DFT results

- Pt3Pd3GeSi2 in P3: LAK electronic DOS in a window of about ±0.4 eV centered on the Fermi energy 0.203 states/eV per atom
- intermetallic ZrPd14Bi in P4/mmm, No. 123, neutral Pd vacancy (site 2 of 5), 32-site supercell: r²SCAN electronic DOS in a window of about ±0.4 eV centered on the Fermi energy 0.924 states/eV per atom
- intermetallic FePt3 in P63/mmc, No. 194, neutral Fe vacancy, 24-site supercell: HSE06 electronic DOS in a window of about ±0.4 eV centered on the Fermi energy 0.475 states/eV per atom, spin polarization near the Fermi level -17.81 %, total spin moment m_s of the cell 27.12 μ_B, highest spin moment of any atom 3.771 μ_B
- yttrium ruthenium palladium silicide YRuPdSi2 in I-4m2, No. 119, Zn incorporated on the Si sublattice, substituted fraction x = 1/10: PBEsol electronic DOS in a window of about ±0.4 eV centered on the Fermi energy 0.440 states/eV per atom
- intermetallic Co4NiCu3 in R-3m, No. 166, neutral Ni vacancy, 32-site supercell: LDA electronic DOS in a window of about ±0.4 eV centered on the Fermi energy 1.206 states/eV per atom, spin polarization near the Fermi level -63.88 %, total spin moment m_s of the cell 25.75 μ_B, highest spin moment of any atom 1.554 μ_B
- HfZr3NbN5 in I4mm, neutral Nb-on-Hf antisite, 50-atom cell: r2SCAN+SOC (remark: doubtful: the cells may differ in a second way, such as a distortion that only some of them made, so their differences needn't come from the stated change) electronic DOS in a window of about ±0.4 eV centered on the Fermi energy 0.320 states/eV per atom
- sodium silver lead chloride Na2AgPbCl6 in R3, No. 146, Mg incorporated on the Na sublattice (site 1 of 2), substituted fraction x = 1/8: MS-PBEl electronic DOS in a window of about ±0.4 eV centered on the Fermi energy 0.324 states/eV per atom
- intermetallic Ti2NbZn in I4/mmm, No. 139, neutral Ti vacancy, 36-site supercell: r²SCAN electronic DOS in a window of about ±0.4 eV centered on the Fermi energy 0.934 states/eV per atom